We ran RPA@r2SCAN on Mo2ZnC (molybdenum zinc carbide) in R-3m and found that its heat of formation is 0.04 eV atom⁻¹. When Co9Cu5 in Amm2 is calculated with SevenNet-0 (machine-learned potential), the heat of formation is 0.09 eV atom⁻¹. We ran DFT-LDA on intermetallic CoPt3 in Cmmm and found that its heat of formation is -0.01 eV atom⁻¹. When MgKCl3 in R-3 is calculated with HSE06 hybrid DFT, the heat of formation is -2.01 eV atom⁻¹.